Relaxed structures from a DFT study of Ru substituting for Si at the (114)[1-10] symmetric tilt grain boundary in C11b WSi2

They can include metastable forms and reference structures, such as a clean host or a free molecule. Learned potentials proposed many of the starting structures, and made any amorphous part.

A periodic cell (RuSi95W48), relaxed in r2SCAN with the first 24 atoms held:
144
Lattice="6.8128 -5.9878 0 6.8128 5.9878 0 0 0 24.0096" pbc="T T T"
Si 7.663 -3.423 0.211
Si 5.392 2.565 0.211
Si 9.934 2.565 0.211
W 2.41 -1.005 0.593
W 6.952 -1.005 0.593
W 11.494 -1.005 0.593
Si 2.732 1.498 1.086
Si 7.274 1.498 1.086
Si 11.815 1.498 1.086
Si 4.811 -1.777 1.706
Si 9.353 -1.777 1.706
Si 7.082 4.211 1.706
Si 1.899 0.114 22.129
Si 6.441 0.114 22.129
Si 10.982 0.114 22.129
Si 6.487 -2.533 22.416
Si 4.215 3.455 22.416
Si 8.757 3.455 22.416
W 6.388 -5.093 22.952
W 4.117 0.895 22.952
W 8.659 0.895 22.952
Si 4.546 -1.522 23.356
Si 9.088 -1.522 23.356
Si 6.817 4.466 23.356
W 7.183 -5.238 2.115
W 4.912 0.75 2.115
W 9.454 0.749 2.115
Si 7.088 -2.68 2.599
Si 4.817 3.308 2.598
Si 9.359 3.307 2.597
Si 2.592 -0.093 3.079
Si 7.133 -0.095 3.079
Si 11.675 -0.094 3.079
W 4.839 -3.518 3.573
W 9.382 -3.517 3.575
W 7.11 2.47 3.573
Si 4.845 -0.933 4.104
Si 9.386 -0.934 4.108
Si 7.116 5.056 4.105
Si 7.105 -4.368 4.554
Si 4.835 1.619 4.553
Si 9.376 1.617 4.555
W 2.569 -1.8 5.058
W 7.111 -1.799 5.066
W 4.837 4.189 5.064
Si 2.558 0.771 5.575
Si 7.098 0.764 5.569
Si 11.638 0.763 5.57
Si 4.826 -2.649 6.047
Si 7.098 3.34 6.043
Si 9.367 -2.646 6.053
W 0.281 -0.072 6.532
W 4.823 -0.074 6.535
W 9.358 -0.076 6.547
Si 7.091 -3.49 7.072
Si 4.814 2.507 7.067
Si 9.358 2.497 7.063
Si 2.543 -0.917 7.53
Si 7.075 -0.924 7.547
Si 11.623 -0.91 7.549
W 2.537 1.647 8.044
W 7.072 1.636 8.03
W 11.626 1.634 8.034
Si 4.801 -1.759 8.533
Si 7.071 4.233 8.516
Si 9.337 -1.772 8.559
Si 7.082 -5.211 8.99
Si 4.803 0.793 8.971
Si 9.35 0.77 9
W 7.03 -2.65 9.518
W 9.323 3.348 9.47
W 4.776 3.372 9.489
Si 2.549 -0.097 10.049
Si 7.047 -0.108 10.082
Si 11.591 -0.131 10.145
Si 4.796 -3.465 10.417
Si 7.077 2.555 10.411
Si 9.306 -3.42 10.539
W 7.17 5.104 10.947
W 9.298 -0.873 11.018
W 4.802 -0.847 10.952
Si 4.572 1.593 11.325
Si 9.058 1.566 11.343
Si 6.774 -4.464 11.385
Si 3.701 -2.611 12.267
Si 5.978 3.45 12.29
Ru 8.034 -2.825 12.529
W 2.389 0.753 12.494
W 6.738 1.048 12.559
W 11.175 0.965 12.601
Si 6.371 -1.36 12.898
Si 10.851 -1.569 13.078
Si 8.63 4.378 13.102
Si 6.471 -4.272 13.71
Si 4.372 1.748 13.697
Si 8.861 1.773 13.73
W 4.216 -0.795 14.105
W 6.486 5.222 14.145
W 8.803 -0.691 14.152
Si 8.963 -3.403 14.588
Si 4.306 -3.327 14.596
Si 6.589 2.668 14.61
Si 1.981 0.067 15.041
Si 6.533 0.091 15.047
Si 11.061 0.073 15.09
W 6.559 -2.464 15.505
W 4.287 3.482 15.589
W 8.816 3.515 15.601
Si 6.538 -5.061 16.097
Si 4.263 0.902 16.104
Si 8.806 0.934 16.107
Si 8.818 -1.625 16.532
Si 4.284 -1.644 16.553
Si 6.547 4.361 16.564
W 8.794 -4.195 17.037
W 6.518 1.79 17.064
W 11.081 1.8 17.067
Si 1.981 -0.766 17.563
Si 6.522 -0.774 17.553
Si 11.067 -0.77 17.572
Si 6.532 -3.335 18.019
Si 4.248 2.643 18.046
Si 8.79 2.645 18.049
W 4.242 0.071 18.528
W 8.784 0.069 18.533
W 13.326 0.074 18.538
Si 4.235 -2.501 19.062
Si 8.778 -2.502 19.058
Si 6.506 3.488 19.064
Si 1.966 0.911 19.543
Si 6.508 0.913 19.542
Si 11.049 0.915 19.546
W 1.954 -1.635 20.035
W 6.499 -1.636 20.023
W 11.034 -1.638 20.032
Si 6.506 -4.225 20.517
Si 4.236 1.757 20.521
Si 8.777 1.758 20.523
Si 4.202 -0.772 20.98
Si 8.741 -0.771 20.98
Si 6.471 5.218 20.981
W 4.25 -3.349 21.497
W 8.792 -3.349 21.493
W 6.519 2.637 21.498

A periodic cell (RuSi95W48), relaxed in r2SCAN with the first 24 atoms held:
144
Lattice="6.8128 -5.9878 0 6.8128 5.9878 0 0 0 24.0096" pbc="T T T"
Si 7.663 -3.423 0.211
Si 5.392 2.565 0.211
Si 9.934 2.565 0.211
W 2.41 -1.005 0.593
W 6.952 -1.005 0.593
W 11.494 -1.005 0.593
Si 2.732 1.498 1.086
Si 7.274 1.498 1.086
Si 11.815 1.498 1.086
Si 4.811 -1.777 1.706
Si 9.353 -1.777 1.706
Si 7.082 4.211 1.706
Si 1.899 0.114 22.129
Si 6.441 0.114 22.129
Si 10.982 0.114 22.129
Si 6.487 -2.533 22.416
Si 4.215 3.455 22.416
Si 8.757 3.455 22.416
W 6.388 -5.093 22.952
W 4.117 0.895 22.952
W 8.659 0.895 22.952
Si 4.546 -1.522 23.356
Si 9.088 -1.522 23.356
Si 6.817 4.466 23.356
W 7.214 -5.238 2.109
W 4.943 0.751 2.11
W 9.484 0.75 2.109
Si 7.112 -2.68 2.593
Si 4.842 3.308 2.594
Si 9.383 3.307 2.593
Si 2.628 -0.098 3.071
Si 7.17 -0.096 3.073
Si 11.712 -0.097 3.072
W 4.88 -3.521 3.563
W 9.424 -3.523 3.561
W 7.152 2.467 3.563
Si 4.898 -0.936 4.098
Si 9.44 -0.934 4.098
Si 7.168 5.055 4.101
Si 7.159 -4.371 4.545
Si 4.889 1.616 4.545
Si 9.429 1.616 4.546
W 7.172 -1.802 5.049
W 2.629 -1.805 5.055
W 4.902 4.185 5.055
Si 2.626 0.757 5.55
Si 7.169 0.759 5.562
Si 11.71 0.76 5.557
Si 4.901 -2.654 6.037
Si 9.444 -2.652 6.032
Si 7.171 3.332 6.039
W 0.361 -0.079 6.525
W 4.9 -0.08 6.528
W 9.445 -0.079 6.525
Si 7.174 -3.495 7.043
Si 4.906 2.493 7.046
Si 9.446 2.481 7.054
Si 2.629 -0.934 7.526
Si 7.176 -0.926 7.541
Si 11.722 -0.908 7.543
W 2.641 1.616 7.996
W 7.176 1.631 8.027
W 11.717 1.637 8.008
Si 4.908 -1.766 8.518
Si 9.432 -1.765 8.505
Si 7.163 4.228 8.508
Si 7.179 -5.178 9.024
Si 9.488 0.744 8.985
Si 4.923 0.776 8.969
W 7.176 -2.631 9.449
W 9.424 3.313 9.501
W 4.871 3.353 9.473
Si 2.652 -0.112 10.037
Si 7.189 -0.144 10.138
Si 11.786 -0.052 10.238
Si 9.432 -3.494 10.362
Si 4.929 -3.438 10.366
Si 7.145 2.54 10.401
W 7.309 5.074 10.924
W 4.93 -0.877 10.98
W 9.539 -0.948 10.956
Si 9.002 1.438 11.344
Si 4.592 1.569 11.31
Ru 6.588 -4.485 11.602
Si 3.592 -2.632 12.148
Si 8.2 -2.698 12.163
Si 5.988 3.457 12.203
W 2.308 0.906 12.466
W 6.6 1.038 12.65
W 10.974 0.952 12.752
Si 1.81 -1.536 13.12
Si 6.355 -1.475 13.093
Si 10.882 -1.543 13.119
Si 4.296 1.778 13.691
Si 8.75 1.759 13.727
Si 6.353 -4.202 13.816
W 4.156 -0.761 14.12
W 8.64 -0.806 14.1
W 6.405 5.257 14.094
Si 4.166 -3.316 14.625
Si 8.767 -3.346 14.558
Si 6.496 2.689 14.621
Si 1.916 0.107 15.052
Si 6.449 0.096 15.098
Si 10.969 0.085 15.118
W 6.46 -2.479 15.586
W 4.195 3.51 15.574
W 8.722 3.526 15.601
Si 6.454 -5.061 16.131
Si 4.184 0.929 16.104
Si 8.713 0.929 16.114
Si 8.725 -1.629 16.544
Si 4.191 -1.627 16.571
Si 6.457 4.369 16.561
W 8.725 -4.187 17.058
W 6.453 1.8 17.079
W 10.982 1.794 17.093
Si 1.915 -0.76 17.569
Si 6.457 -0.765 17.578
Si 10.993 -0.772 17.58
Si 6.454 -3.339 18.055
Si 4.187 2.647 18.053
Si 8.726 2.65 18.062
W 4.187 0.078 18.541
W 8.727 0.072 18.538
W 13.268 0.076 18.542
Si 4.185 -2.496 19.074
Si 8.73 -2.497 19.065
Si 6.458 3.493 19.071
Si 1.921 0.918 19.548
Si 6.463 0.917 19.553
Si 11.002 0.917 19.556
W 1.915 -1.632 20.038
W 6.458 -1.634 20.036
W 11 -1.634 20.038
Si 6.476 -4.226 20.527
Si 4.204 1.761 20.525
Si 8.745 1.761 20.527
Si 4.173 -0.77 20.986
Si 8.715 -0.771 20.985
Si 6.444 5.218 20.987
W 4.229 -3.35 21.508
W 8.771 -3.349 21.503
W 6.5 2.638 21.505

A periodic cell (RuSi95W48), relaxed in r2SCAN with the first 24 atoms held:
144
Lattice="6.8128 -5.9878 0 6.8128 5.9878 0 0 0 24.0096" pbc="T T T"
Si 7.663 -3.423 0.211
Si 5.392 2.565 0.211
Si 9.934 2.565 0.211
W 2.41 -1.005 0.593
W 6.952 -1.005 0.593
W 11.494 -1.005 0.593
Si 2.732 1.498 1.086
Si 7.274 1.498 1.086
Si 11.815 1.498 1.086
Si 4.811 -1.777 1.706
Si 9.353 -1.777 1.706
Si 7.082 4.211 1.706
Si 1.899 0.114 22.129
Si 6.441 0.114 22.129
Si 10.982 0.114 22.129
Si 6.487 -2.533 22.416
Si 4.215 3.455 22.416
Si 8.757 3.455 22.416
W 6.388 -5.093 22.952
W 4.117 0.895 22.952
W 8.659 0.895 22.952
Si 4.546 -1.522 23.356
Si 9.088 -1.522 23.356
Si 6.817 4.466 23.356
W 7.199 -5.243 2.109
W 4.928 0.745 2.11
W 9.47 0.745 2.111
Si 7.1 -2.687 2.592
Si 4.829 3.301 2.593
Si 9.372 3.3 2.592
Si 2.61 -0.105 3.071
Si 7.152 -0.104 3.073
Si 11.694 -0.104 3.073
W 4.861 -3.529 3.566
W 9.403 -3.53 3.564
W 7.132 2.458 3.566
Si 4.872 -0.947 4.098
Si 9.414 -0.945 4.099
Si 7.143 5.042 4.097
Si 7.132 -4.383 4.543
Si 4.863 1.604 4.545
Si 9.404 1.603 4.547
W 2.6 -1.818 5.053
W 7.142 -1.817 5.052
W 4.872 4.172 5.053
Si 2.592 0.744 5.551
Si 7.133 0.745 5.56
Si 11.676 0.747 5.56
Si 4.862 -2.669 6.038
Si 9.407 -2.667 6.034
Si 7.136 3.319 6.036
W 0.322 -0.098 6.521
W 4.861 -0.098 6.526
W 9.403 -0.096 6.528
Si 7.133 -3.512 7.045
Si 4.862 2.481 7.051
Si 9.403 2.474 7.057
Si 2.587 -0.946 7.524
Si 7.127 -0.945 7.531
Si 11.673 -0.935 7.534
W 2.589 1.604 8.001
W 7.127 1.608 8.022
W 11.67 1.609 8.02
Si 4.849 -1.789 8.522
Si 9.39 -1.787 8.518
Si 7.123 4.202 8.514
Si 7.132 -5.236 8.968
Si 9.408 0.747 8.98
Si 4.863 0.757 8.963
W 7.105 -2.681 9.46
W 4.834 3.333 9.472
W 9.377 3.313 9.486
Si 7.12 -0.158 10.078
Si 2.588 -0.143 10.052
Si 11.666 -0.139 10.111
Si 4.881 -3.476 10.42
Si 9.402 -3.512 10.378
Si 7.126 2.51 10.407
W 7.185 5.071 10.937
W 4.881 -0.889 10.958
W 9.415 -0.919 10.974
Si 4.63 1.562 11.334
Si 6.852 -4.488 11.366
Si 9.1 1.517 11.363
Si 3.692 -2.613 12.242
Si 8.352 -2.702 12.283
Si 6.023 3.386 12.285
W 2.405 0.874 12.456
W 6.771 0.949 12.566
W 11.246 0.947 12.587
Si 6.272 -1.564 13.05
Si 1.809 -1.539 13.085
Si 10.907 -1.542 13.076
Ru 6.803 -3.879 13.574
Si 4.346 1.781 13.71
Si 8.876 1.752 13.732
W 4.154 -0.755 14.114
W 8.735 -0.762 14.131
W 6.411 5.243 14.105
Si 8.887 -3.383 14.646
Si 4.398 -3.347 14.56
Si 6.571 2.675 14.61
Si 1.892 0.106 15.016
Si 6.498 0.085 15.082
Si 11.034 0.105 15.076
W 4.25 3.508 15.574
W 8.784 3.516 15.578
W 6.471 -2.4 15.696
Si 6.488 -4.984 16.019
Si 4.219 0.923 16.116
Si 8.771 0.933 16.113
Si 6.517 4.395 16.54
Si 4.21 -1.62 16.575
Si 8.757 -1.611 16.559
W 8.769 -4.186 17.076
W 6.489 1.818 17.064
W 11.018 1.806 17.071
Si 11.036 -0.753 17.567
Si 1.944 -0.749 17.558
Si 6.482 -0.749 17.591
Si 8.757 2.662 18.049
Si 6.486 -3.326 18.067
Si 4.219 2.66 18.051
W 4.208 0.089 18.548
W 8.762 0.088 18.549
W 13.3 0.091 18.529
Si 4.209 -2.487 19.071
Si 8.751 -2.487 19.07
Si 6.482 3.504 19.06
Si 11.028 0.927 19.545
Si 1.941 0.921 19.554
Si 6.485 0.926 19.551
W 1.933 -1.626 20.037
W 11.019 -1.626 20.035
W 6.476 -1.627 20.054
Si 6.489 -4.221 20.524
Si 4.219 1.768 20.523
Si 8.761 1.767 20.524
Si 4.185 -0.765 20.986
Si 8.729 -0.763 20.985
Si 6.458 5.228 20.975
W 4.238 -3.345 21.508
W 8.782 -3.346 21.507
W 6.51 2.645 21.504

A periodic cell (RuSi95W48), relaxed in r2SCAN with the first 24 atoms held:
144
Lattice="6.8128 -5.9878 0 6.8128 5.9878 0 0 0 24.0096" pbc="T T T"
Si 7.663 -3.423 0.211
Si 5.392 2.565 0.211
Si 9.934 2.565 0.211
W 2.41 -1.005 0.593
W 6.952 -1.005 0.593
W 11.494 -1.005 0.593
Si 2.732 1.498 1.086
Si 7.274 1.498 1.086
Si 11.815 1.498 1.086
Si 4.811 -1.777 1.706
Si 9.353 -1.777 1.706
Si 7.082 4.211 1.706
Si 1.899 0.114 22.129
Si 6.441 0.114 22.129
Si 10.982 0.114 22.129
Si 6.487 -2.533 22.416
Si 4.215 3.455 22.416
Si 8.757 3.455 22.416
W 6.388 -5.093 22.952
W 4.117 0.895 22.952
W 8.659 0.895 22.952
Si 4.546 -1.522 23.356
Si 9.088 -1.522 23.356
Si 6.817 4.466 23.356
W 7.18 -5.234 2.115
W 4.909 0.753 2.115
W 9.451 0.753 2.116
Si 7.085 -2.676 2.596
Si 4.813 3.313 2.594
Si 9.355 3.312 2.595
Si 2.587 -0.087 3.076
Si 7.13 -0.089 3.074
Si 11.672 -0.089 3.074
W 4.835 -3.51 3.573
W 9.376 -3.509 3.575
W 7.106 2.477 3.572
Si 4.838 -0.923 4.099
Si 9.38 -0.924 4.103
Si 7.109 5.064 4.101
Si 4.828 1.629 4.548
Si 9.37 1.629 4.549
Si 7.099 -4.357 4.55
W 2.563 -1.788 5.063
W 7.099 -1.785 5.068
W 4.83 4.2 5.058
Si 2.547 0.782 5.566
Si 7.089 0.781 5.563
Si 11.633 0.772 5.561
Si 4.816 -2.634 6.038
Si 9.359 -2.632 6.043
Si 7.088 3.355 6.039
W 0.274 -0.059 6.532
W 4.811 -0.059 6.529
W 9.353 -0.059 6.542
Si 7.063 -3.472 7.063
Si 4.804 2.523 7.06
Si 9.347 2.51 7.055
Si 2.523 -0.895 7.529
Si 7.076 -0.895 7.537
Si 11.612 -0.898 7.538
W 2.491 1.673 8.034
W 7.082 1.657 8.022
W 11.614 1.653 8.024
Si 4.762 -1.725 8.518
Si 9.327 -1.746 8.54
Si 7.053 4.251 8.523
Si 7.054 -5.189 8.979
Si 4.784 0.824 8.963
Si 9.348 0.789 8.977
W 4.768 3.381 9.464
W 9.315 3.352 9.51
W 7.019 -2.57 9.563
Si 2.492 -0.074 10.056
Si 7.036 -0.07 10.096
Si 11.62 -0.101 10.12
Si 4.799 -3.507 10.391
Si 7.047 2.565 10.399
Si 9.307 -3.397 10.475
W 4.74 -0.774 10.879
W 9.387 -0.866 10.997
W 7.09 5.136 10.958
Si 4.543 1.626 11.341
Si 6.953 -4.387 11.358
Si 9.007 1.515 11.353
Si 3.46 -2.564 12.074
Si 6.094 3.355 12.357
Si 8.229 -2.48 12.452
W 6.732 0.914 12.547
Ru 5.897 -2.478 12.555
W 2.271 0.982 12.556
W 11.208 0.981 12.589
Si 10.985 -1.522 13.043
Si 1.815 -1.466 13.127
Si 4.374 1.706 13.725
Si 8.87 1.756 13.723
Si 6.748 -4.34 13.77
W 4.254 -0.785 14.092
W 8.888 -0.72 14.152
W 6.466 5.195 14.155
Si 4.325 -3.322 14.588
Si 8.915 -3.331 14.613
Si 6.591 2.605 14.64
Si 6.558 -0.01 14.995
Si 2.031 0.06 15.093
Si 11.075 0.078 15.104
W 6.587 -2.525 15.562
W 4.3 3.476 15.593
W 8.817 3.504 15.576
Si 6.527 -5.086 16.129
Si 4.295 0.893 16.098
Si 8.806 0.915 16.119
Si 4.28 -1.648 16.549
Si 8.821 -1.64 16.553
Si 6.544 4.339 16.578
W 8.803 -4.213 17.068
W 6.538 1.765 17.065
W 11.071 1.787 17.069
Si 6.54 -0.787 17.548
Si 1.987 -0.782 17.575
Si 11.069 -0.785 17.575
Si 6.524 -3.35 18.035
Si 4.255 2.63 18.045
Si 8.794 2.633 18.05
W 4.255 0.058 18.531
W 8.792 0.06 18.542
W 13.332 0.06 18.546
Si 4.242 -2.508 19.064
Si 8.783 -2.51 19.065
Si 6.509 3.473 19.069
Si 1.972 0.906 19.547
Si 6.513 0.902 19.546
Si 11.052 0.908 19.548
W 1.957 -1.644 20.033
W 6.498 -1.644 20.03
W 11.041 -1.645 20.036
Si 6.51 -4.233 20.523
Si 4.239 1.752 20.522
Si 8.78 1.752 20.525
Si 4.203 -0.777 20.982
Si 8.743 -0.776 20.983
Si 6.471 5.211 20.985
W 4.251 -3.353 21.499
W 8.794 -3.354 21.5
W 6.522 2.633 21.5

A periodic cell (RuSi95W48), relaxed in r2SCAN with the first 24 atoms held:
144
Lattice="6.8128 -5.9878 0 6.8128 5.9878 0 0 0 24.0096" pbc="T T T"
Si 7.663 -3.423 0.211
Si 5.392 2.565 0.211
Si 9.934 2.565 0.211
W 2.41 -1.005 0.593
W 6.952 -1.005 0.593
W 11.494 -1.005 0.593
Si 2.732 1.498 1.086
Si 7.274 1.498 1.086
Si 11.815 1.498 1.086
Si 4.811 -1.777 1.706
Si 9.353 -1.777 1.706
Si 7.082 4.211 1.706
Si 1.899 0.114 22.129
Si 6.441 0.114 22.129
Si 10.982 0.114 22.129
Si 6.487 -2.533 22.416
Si 4.215 3.455 22.416
Si 8.757 3.455 22.416
W 6.388 -5.093 22.952
W 4.117 0.895 22.952
W 8.659 0.895 22.952
Si 4.546 -1.522 23.356
Si 9.088 -1.522 23.356
Si 6.817 4.466 23.356
W 7.216 -5.241 2.107
W 4.946 0.747 2.106
W 9.488 0.748 2.109
Si 7.114 -2.685 2.589
Si 4.844 3.303 2.59
Si 9.386 3.303 2.591
Si 2.632 -0.104 3.068
Si 7.175 -0.102 3.07
Si 11.716 -0.103 3.069
W 4.884 -3.529 3.561
W 9.427 -3.528 3.558
W 7.157 2.459 3.561
Si 4.903 -0.944 4.091
Si 9.446 -0.942 4.095
Si 7.176 5.045 4.094
Si 7.164 -4.381 4.539
Si 4.896 1.606 4.537
Si 9.436 1.603 4.545
W 7.18 -1.815 5.048
W 2.639 -1.817 5.051
W 4.911 4.175 5.051
Si 2.633 0.743 5.544
Si 7.179 0.746 5.555
Si 11.718 0.747 5.555
Si 4.907 -2.669 6.029
Si 9.451 -2.664 6.032
Si 7.184 3.321 6.032
W 0.372 -0.095 6.516
W 4.909 -0.097 6.508
W 9.451 -0.1 6.524
Si 7.187 -3.51 7.04
Si 4.914 2.478 7.034
Si 9.462 2.471 7.049
Si 2.642 -0.935 7.535
Si 7.191 -0.94 7.533
Si 11.726 -0.935 7.532
W 2.663 1.606 7.985
W 7.203 1.611 8.017
W 11.728 1.611 8.016
Si 4.893 -1.793 8.495
Si 7.181 4.212 8.503
Si 9.443 -1.852 8.553
Si 4.951 0.751 8.936
Si 7.25 -5.225 8.968
Si 9.493 0.725 8.964
W 7.12 -2.671 9.45
W 4.895 3.337 9.453
W 9.407 3.319 9.49
Si 2.767 -0.129 10.136
Si 7.257 -0.146 10.126
Si 11.79 -0.125 10.13
Si 4.87 -3.491 10.406
Si 7.135 2.512 10.402
Ru 9.325 -3.663 10.645
W 5.053 -0.957 10.934
W 9.608 -0.973 10.937
W 7.312 5.052 10.946
Si 4.562 1.484 11.22
Si 6.775 -4.526 11.327
Si 9.025 1.437 11.333
Si 3.659 -2.56 12.177
Si 8.167 -2.49 12.241
Si 5.957 3.461 12.203
W 6.546 1.038 12.647
W 11.108 1.014 12.644
W 1.963 0.981 12.756
Si 1.797 -1.517 13.131
Si 6.326 -1.469 13.147
Si 10.918 -1.488 13.133
Si 6.486 -4.189 13.701
Si 4.215 1.779 13.684
Si 8.752 1.786 13.7
W 4.11 -0.737 14.115
W 8.68 -0.744 14.112
W 6.403 5.261 14.131
Si 4.194 -3.295 14.613
Si 8.724 -3.302 14.642
Si 6.469 2.697 14.616
Si 1.887 0.101 15.143
Si 6.438 0.117 15.101
Si 10.986 0.114 15.1
W 6.435 -2.448 15.594
W 4.177 3.529 15.582
W 8.722 3.525 15.593
Si 6.437 -5.032 16.121
Si 4.169 0.958 16.107
Si 8.714 0.951 16.113
Si 4.172 -1.605 16.566
Si 8.719 -1.606 16.564
Si 6.446 4.384 16.562
W 8.713 -4.176 17.099
W 6.444 1.813 17.082
W 10.985 1.812 17.082
Si 1.905 -0.756 17.586
Si 6.446 -0.751 17.58
Si 10.99 -0.754 17.577
Si 6.447 -3.327 18.064
Si 4.18 2.661 18.058
Si 8.72 2.659 18.06
W 4.178 0.088 18.544
W 8.721 0.086 18.543
W 13.262 0.085 18.546
Si 4.181 -2.486 19.074
Si 8.723 -2.485 19.076
Si 6.453 3.502 19.073
Si 1.916 0.926 19.56
Si 6.457 0.926 19.555
Si 10.999 0.925 19.555
W 1.912 -1.627 20.042
W 6.453 -1.626 20.041
W 10.997 -1.626 20.04
Si 6.471 -4.221 20.529
Si 4.201 1.768 20.527
Si 8.742 1.766 20.527
Si 4.171 -0.765 20.987
Si 8.713 -0.765 20.987
Si 6.441 5.222 20.988
W 4.226 -3.346 21.508
W 8.768 -3.346 21.51
W 6.498 2.641 21.508

A periodic cell (RuSi95W48), relaxed in r2SCAN with the first 24 atoms held:
144
Lattice="6.8128 -5.9878 0 6.8128 5.9878 0 0 0 24.0096" pbc="T T T"
Si 7.663 -3.423 0.211
Si 5.392 2.565 0.211
Si 9.934 2.565 0.211
W 2.41 -1.005 0.593
W 6.952 -1.005 0.593
W 11.494 -1.005 0.593
Si 2.732 1.498 1.086
Si 7.274 1.498 1.086
Si 11.815 1.498 1.086
Si 4.811 -1.777 1.706
Si 9.353 -1.777 1.706
Si 7.082 4.211 1.706
Si 1.899 0.114 22.129
Si 6.441 0.114 22.129
Si 10.982 0.114 22.129
Si 6.487 -2.533 22.416
Si 4.215 3.455 22.416
Si 8.757 3.455 22.416
W 6.388 -5.093 22.952
W 4.117 0.895 22.952
W 8.659 0.895 22.952
Si 4.546 -1.522 23.356
Si 9.088 -1.522 23.356
Si 6.817 4.466 23.356
W 7.207 -5.238 2.112
W 4.937 0.75 2.112
W 9.478 0.75 2.113
Si 7.107 -2.681 2.595
Si 4.837 3.307 2.594
Si 9.378 3.305 2.592
Si 2.621 -0.098 3.072
Si 7.162 -0.099 3.074
Si 11.704 -0.097 3.074
W 4.871 -3.522 3.569
W 9.415 -3.522 3.566
W 7.143 2.465 3.567
Si 4.886 -0.937 4.099
Si 9.427 -0.936 4.101
Si 7.157 5.052 4.099
Si 7.147 -4.372 4.547
Si 4.877 1.615 4.546
Si 9.419 1.613 4.548
W 2.617 -1.807 5.053
W 7.157 -1.805 5.058
W 4.887 4.184 5.055
Si 2.611 0.759 5.552
Si 7.152 0.757 5.559
Si 11.693 0.759 5.564
Si 4.883 -2.655 6.042
Si 9.425 -2.652 6.037
Si 7.155 3.332 6.035
W 0.343 -0.081 6.524
W 4.886 -0.084 6.529
W 9.425 -0.081 6.534
Si 7.153 -3.498 7.058
Si 4.887 2.495 7.051
Si 9.427 2.489 7.056
Si 2.612 -0.928 7.517
Si 7.151 -0.93 7.539
Si 11.696 -0.919 7.538
W 2.614 1.629 8
W 7.153 1.623 8.015
W 11.699 1.629 8.031
Si 4.878 -1.765 8.53
Si 9.422 -1.765 8.527
Si 7.155 4.219 8.507
Si 7.162 -5.216 8.978
Si 4.893 0.78 8.97
Si 9.433 0.77 8.985
W 7.132 -2.648 9.513
W 9.406 3.341 9.475
W 4.875 3.357 9.48
Si 2.623 -0.124 10.012
Si 7.142 -0.117 10.08
Si 11.702 -0.132 10.118
Si 4.891 -3.46 10.426
Si 9.467 -3.474 10.386
Si 7.163 2.53 10.402
W 7.229 5.083 10.936
W 4.902 -0.859 10.961
W 9.447 -0.871 10.984
Si 6.855 -4.497 11.387
Si 4.66 1.582 11.371
Si 9.152 1.572 11.355
Si 8.14 -2.64 12.179
Si 3.723 -2.594 12.256
Si 6.022 3.405 12.272
W 2.436 0.845 12.373
W 6.868 0.979 12.506
W 11.321 0.971 12.593
Si 10.826 -1.571 13.095
Si 1.783 -1.527 13.093
Si 6.331 -1.454 13.081
Si 8.889 1.806 13.721
Si 6.648 -4.255 13.801
Si 4.285 1.742 13.764
W 4.119 -0.806 14.116
W 8.683 -0.713 14.114
W 6.354 5.166 14.143
Ru 8.839 -3.42 14.277
Si 4.307 -3.342 14.61
Si 6.547 2.64 14.593
Si 1.863 0.16 14.992
Si 6.454 0.093 15.072
Si 10.992 0.075 15.096
W 6.466 -2.448 15.602
W 4.253 3.498 15.619
W 8.772 3.512 15.583
Si 6.459 -5.061 16.132
Si 4.158 0.926 16.11
Si 8.74 0.928 16.112
Si 8.754 -1.687 16.489
Si 4.2 -1.624 16.569
Si 6.494 4.36 16.568
W 8.72 -4.196 17.075
W 6.469 1.798 17.063
W 11.004 1.797 17.077
Si 1.928 -0.756 17.557
Si 6.476 -0.763 17.566
Si 11.01 -0.771 17.575
Si 4.195 2.651 18.049
Si 6.471 -3.332 18.05
Si 8.738 2.651 18.051
W 4.195 0.078 18.544
W 8.742 0.075 18.535
W 13.284 0.075 18.553
Si 4.193 -2.495 19.069
Si 8.738 -2.493 19.059
Si 6.468 3.492 19.069
Si 6.472 0.916 19.548
Si 1.929 0.919 19.55
Si 11.012 0.916 19.552
W 1.924 -1.632 20.037
W 6.466 -1.632 20.035
W 11.006 -1.635 20.039
Si 6.48 -4.226 20.526
Si 4.211 1.762 20.524
Si 8.752 1.76 20.521
Si 4.177 -0.769 20.985
Si 8.72 -0.768 20.982
Si 6.451 5.217 20.987
W 4.233 -3.348 21.507
W 8.775 -3.347 21.506
W 6.505 2.639 21.507
